Simulation summary

Q: What does AM05 give for neutral Al on the Pt site in Al3 Pt2 in P-3m1 (30-atom cell, Al-rich) (remark: doubtful: it includes the strain energy of another functional's geometry)?
A: The formation enthalpy is 0.41 eV.

Q: What does r2SCAN meta-GGA give for Ag substituting for Sn (site 2 of 2) in Cu2Cd3Sn3O8 in C2 (1 in 6)?
A: The substitution energy is 1.00 eV.

Task: estimate the r2SCAN meta-GGA result for the (001) surface of Nb2VSi6 in C222 (13.0 Å film) (remark: doubtful: it includes the strain energy of another functional's geometry).
Answer: specific surface energy 2.27 J m⁻²

Task: estimate the DFT (PBEsol) result for Al1 Ga1 Ti2 in Pmmm.
Answer: softest optical mode frequency at q = 0 (negative if unstable) 148.2 cm^-1